First-principles data

r2SCAN+rVV10 predicts that RbFeTe₂ in No. 15 has a magnetic moment of 0.00 μB/atom.
r²SCAN predicts that Sr in No. 194 has a magnetic moment of 0.12 μB/atom.